DFT results

| formula | symmetry | functional | remark | enthalpy of formation [eV atom⁻¹] | observed |
|---|---|---|---|---|---|
| AlPbO3 | P-31m | MS-B86bl | - | -1.76 | - |
| gold(III) phosphate (AuPO4) | C2/c | r2SCAN+D3(BJ)-ATM | - | -1.44 | - |
| Pb2Zn2BiSbF2 | P4mm | LDA | doubtful: it includes the strain energy of another functional's geometry | -0.82 | - |
| Na2Li2Zn2Se3S | Cm | GGA-PBEsol | - | -0.99 | - |
| ScGa3N3As | P3m1 | SevenNet-l3i5 (machine-learned potential) | - | -0.54 | - |
| Ti2MoPd | P4/mmm | MACE-MPA-0 (machine-learned potential) | - | -0.43 | - |
| ZrTaSi | I4/mmm | r²SCAN | - | -0.77 | - |
| SnTa2S4Se2 | C2/m | HSE06+D3(BJ) | - | -0.88 | - |
| HfNbZn6 | P4/mmm | TPSS | - | -0.19 | - |
| V2GeN | P63/mmc | r2SCAN+SOC | - | -0.79 | - |
| HfAu2In | P4/mmm | SevenNet-l3i5 (machine-learned potential) | doubtful: it relaxed to a cell whose proportions differ from the given one's by over 8% | -0.39 | - |
| PdPtH6 | R-3 | SevenNet-l3i5 (machine-learned potential) | - | 0.13 | - |
| YVSe4 | I41/a | HSE06 | - | -1.05 | - |
| Sr2Ca2Cd2As2SbP | Cm | GGA-PBEsol | - | -0.93 | - |
| MgHfIrIn | F-43m | SevenNet-0 (machine-learned potential) | - | -0.37 | - |
| Ti2Cd | I4/mmm | GGA-PBEsol | - | -0.10 | - |
| NiCu2 | C2/m | SevenNet-0 (machine-learned potential) | - | 0.03 | - |
| LaAg3Si | I4mm | BEEF-vdW | - | -0.24 | - |
| MnFeO3 | R3 | rVV10 | doubtful: it includes the strain energy of another functional's geometry | -1.62 | - |
| BeZnS2 | I-42d | HSE06 | - | -1.04 | - |
| Tl2PBi | I-42d | r2SCAN+D3(BJ) | - | 0.21 | - |
| SrSbO3 | R-3 | r2SCAN+rVV10 | doubtful: it includes the strain energy of another functional's geometry | -2.32 | - |
| Sc2GeO | P6_3/mmc | HSE06 | - | -1.81 | - |
| AuNiTe2 | R-3m | r2SCAN+rVV10 | - | -0.06 | - |
| ordered Zr0.25Hf0.75N | I4/mmm | HSE06 | doubtful: it includes the strain energy of another functional's geometry | -1.79 | - |
| CsNaMgO2 | C2/c | r2SCAN+D3(BJ)-ATM | - | -1.96 | - |
| Ba2CuN2 | I4/mmm | rev-vdW-DF2 | doubtful: it includes the strain energy of another functional's geometry | -0.45 | - |
| thallium indium sulfide-II | - | vdW-DF2 | - | -0.72 | - |
| ordered In0.25Ga0.75As | R3m | TPSS | doubtful: it includes the strain energy of another functional's geometry | -0.28 | - |
| InTe | Fmm2 | optPBE-vdW | - | -0.33 | InTe (I4/mcm): formation enthalpy -17.2 kcal/mol (298 K) |
| RuCu3 | P-6m2 | r²SCAN | - | 0.18 | - |
| ZrW2Si2 | P4/mbm | r²SCAN | - | -0.23 | - |